Computed values

DFT-r2SCAN predicts that Hf6Zr2N (Fm-3m) has a states at Fermi level with spin-orbit coupling of 0.98 per eV per atom and a cohesive energy with spin-orbit coupling of 6.18 eV/atom.

DFT-r2SCAN gives Hf2ZrTaN4 (P2/m) a states at Fermi level with spin-orbit coupling of 0.34 per eV per atom and a cohesive energy with spin-orbit coupling of 7.21 eV/atom.

DFT-r2SCAN predicts that SrAu4Ga8Si (P4mm) has a states at Fermi level with spin-orbit coupling of 0.30 per eV per atom.

DFT-r2SCAN gives La6RuIr2 (P21/c) a states at Fermi level with spin-orbit coupling of 0.84 per eV per atom and a cohesive energy with spin-orbit coupling of 5.17 eV/atom.

DFT-r2SCAN predicts that PtIn4 (P4/mmm) has a states at Fermi level with spin-orbit coupling of 0.43 per eV per atom.

DFT-r2SCAN predicts that La3Ru2Sn2 (Immm) has a states at Fermi level with spin-orbit coupling of 0.69 per eV per atom.

DFT-r2SCAN predicts that Sc6MoBi2 (P-62m) has a states at Fermi level with spin-orbit coupling of 0.39 per eV per atom.

r²SCAN+rVV10 gives Y6SnGe2Te3 (C2/m) a states at Fermi level with spin-orbit coupling of 0.13 per eV per atom.

DFT-r2SCAN gives Y2Sc3Pt2 (C2/m) a states at Fermi level with spin-orbit coupling of 0.96 per eV per atom and a cohesive energy with spin-orbit coupling of 5.20 eV/atom.

DFT-r2SCAN gives Ti8Ta (I4/mmm) a states at Fermi level with spin-orbit coupling of 1.45 per eV per atom and a cohesive energy with spin-orbit coupling of 4.87 eV/atom.

DFT-r2SCAN gives CaTiIr2Ge (I-4m2) a states at Fermi level with spin-orbit coupling of 0.56 per eV per atom.

DFT-r2SCAN gives YIrCu4 (F-43m) a states at Fermi level with spin-orbit coupling of 0.65 per eV per atom and a cohesive energy with spin-orbit coupling of 4.56 eV/atom.